Calculated properties

## MoSe₈TiW₂ (Pmm2, orthorhombic), +1% biaxial strain parallel to (010)
r²SCAN+D3(BJ) results
average volume per atom: 21 Å3/atom